[PBEsol+D3(BJ)] Au2N2C2SO in No. 6, +1% (001) biaxial strain: calculated E_g^dir = 2.128 eV